{"compound": "CrGeMnRh", "space_group": "F-43m, #216", "method": "r2SCAN meta-GGA", "shear modulus [GPa]": 42.4, "modulus of elasticity in tension [GPa]": 116, "universal anisotropy index A^U": 12}
{"compound": "rhombohedral FeLaO3", "method": "r²SCAN with spin–orbit coupling", "orbital moment per Fe atom (M ∥ c) [Bohr magnetons]": 0.017, "orbital magnetic moment of iron with spins along the a axis [Bohr magnetons]": 0.018}
{"compound": "Sr2Ni3IrAs4", "space_group": "P-4m2", "method": "r2SCAN meta-GGA", "electric field gradient V_zz at Ir [×10²¹ V/m²]": -8.25, "EFG asymmetry (Ir)": 0.00}
{"compound": "AsAuCa", "space_group": "P63/mmc, #194", "method": "r2SCAN meta-GGA", "absolute value of the nuclear quadrupole coupling constant of gold [MHz]": 554, "frequency of the uppermost Au NQR line [MHz]": 277}
{"compound": "Cu2S3SeSiZn", "space_group": "Cm, #8", "method": "GW (G₀W₀@r²SCAN)", "computed minimum direct band gap [eV]": 2.34, "computed E_g (with SOC) [eV]": 2.33, "computed min. direct gap (incl. SOC) [eV]": 2.33}
{"compound": "FeInIrO6", "space_group": "P-31c, #163", "method": "r²SCAN+U", "electric field gradient V_zz at Ir [×10²¹ V/m²]": 2.74, "EFG asymmetry (Ir)": 0.17, "absolute value of the nuclear quadrupole coupling constant of iridium [MHz]": 54.1, "frequency of the uppermost Ir NQR line [MHz]": 27.2}
{"compound": "KHgCdCl5", "space_group": "C2/c", "method": "r²SCAN+rVV10", "electric field gradient V_zz at Hg [×10²¹ V/m²]": 10.4, "EFG asymmetry (Hg)": 0.87}
{"compound": "AgAl2AuO4", "space_group": "P-6m2, #187", "system": "electrons in the conduction band", "method": "r²SCAN with spin–orbit coupling", "remark": "The undoped crystal's own electrons and holes change the coefficient by 10 μV/K or more up to 10¹⁸ per cm³ at 600 K and up to 10¹⁹ at 900 K, and the second set's often at heavier doping and lower temperature too. Those values hang on the gap, and on giving electrons and holes the same relaxation time. r2SCAN usually makes a gap too narrow. HSE06 gives these bands a gap of 1.36 eV", "Seebeck coefficient at 600 K and a carrier concentration of 1e+21 cm⁻³ [μV/K]": -46}
{"compound": "Cu2Hg0.75Co0.25GeS4", "space_group": "I-42m", "system": "random alloy", "method": "r2SCAN meta-GGA", "ΔH_mix [meV per atom]": 3.4, "regular solution parameter Ω [eV per shared site]": 0.146, "net magnetic spin moment μ_spin [μ_B/atom]": 0.00}
{"compound": "AuSbO3", "space_group": "C2/m", "system": "Sn on Sb's site, in equilibrium with the phases into which the crystal would decompose", "method": "r²SCAN with HSE06 band edges", "remark": "further charges may be stable; The perfect crystal gains by a distortion that a defect or a carrier set off in another calculation, so it is probably unstable at 0 K, and these numbers are for the undistorted form", "formation energy E_f of the defect with charge -1 for a Fermi level at the top of the valence band [eV]": 0.63}
{"compound": "Fe6PdRh5", "space_group": "Immm, #71", "method": "r²SCAN with spin–orbit coupling", "orbital moment per Pd atom (M ∥ c) [Bohr magnetons]": 0.030, "orbital magnetic moment of palladium with spins along the b axis [Bohr magnetons]": 0.027}
{"compound": "IrNbNi2", "space_group": "P4/mmm, #123", "system": "Mössbauer signal from 193Ir nuclei", "method": "r2SCAN meta-GGA", "quadrupolar splitting for Ir [mm/s]": -1.67, "electric field gradient V_zz at Ir [×10²¹ V/m²]": -10.9, "EFG asymmetry (Ir)": 0.00}
{"compound": "I4/mmm ZrAl3(001) on Pnma LaAsTe(001)", "method": "r²SCAN+rVV10 with HSE06 band edges", "remark": "this method failed a lab check: a barrier's change between two metals on one substrate", "hole injection barrier [eV]": 0.32}
{"compound": "Th3SnN3", "space_group": "C2/m", "method": "r2SCAN meta-GGA", "plasma frequency [eV]": 2.30, "RMS Fermi velocity [×10⁵ m/s]": 5.85, "ρ_0λ product [×10⁻¹⁶ Ω m²]": 68.3, "ω_p,min [eV]": 0.25, "max. plasma freq. [eV]": 3.95, "resistivity–mean free path product along the best axis [×10⁻¹⁶ Ω m²]": 24.4}
{"compound": "AuCu7Pd4", "space_group": "P-3m1, #164", "method": "r2SCAN meta-GGA", "electric field gradient V_zz at Au [×10²¹ V/m²]": 1.61, "EFG asymmetry (Au)": 0.00, "absolute value of the nuclear quadrupole coupling constant of gold [MHz]": 21.4, "frequency of the uppermost Au NQR line [MHz]": 10.7}
{"compound": "AlCu2Zr3", "space_group": "P4/mmm, #123", "method": "r2SCAN meta-GGA", "stiffness matrix element C12 [GPa]": 81.0, "stiffness matrix element C44 [GPa]": 56.2}